Calculated properties

Crystal & Case & Functional & Remark & A_iso(¹⁷O) [MHz] & Smallest-magnitude principal value of the ¹⁷O hyperfine tensor [MHz] & ¹⁷O hyperfine tensor eigenvalue of second-largest magnitude [MHz] & Largest-magnitude ¹⁷O A-tensor principal component [MHz] \\
\hline
amorphous Ga-Zn mixed oxide with a molar Ga-to-Zn ratio of 1:1 & O atom (neighbours Ga at 1.84 Å (which has 3 O), Ga at 1.88 Å (4 O), Zn at 2.01 Å (3 O); 2.56 Å from the defect) at an O vacancy holding one H (charge 0; as H on metal; the missing O was bonded to 2 Ga and 2 Zn; nearest metals Zn at 1.8 Å, Ga at 2.1 Å, Zn at 2.6 Å, Ga at 2.8 Å and Zn at 3.1 Å) & DFT (r2SCAN) & not checked against measurements; a learned potential made the glass; it may ionize in a larger cell; this form is never the stable one in HSE06 & -72.3 & -63.5 & -64.0 & -89.3 \\